{"formula": "O vacancy near the interface of m-HfO2(001) on a-SiO2", "case": "0.7 Å into the monoclinic HfO2 from interface 1", "xc": "r2SCAN", "remark": "one site in one model; the defect moves or rebonds away from this site; its rebonding leaves an atom further out short of a bond; the same calculation in HSE06 missed its lab check", "+2/0 transition energy with respect to the valence-band top of monoclinic HfO2 [eV]": 3.81, "0/-1 transition energy with respect to the valence-band top of monoclinic HfO2 [eV]": 4.12, "-1/-2 transition energy with respect to the valence-band top of monoclinic HfO2 [eV]": 4.47}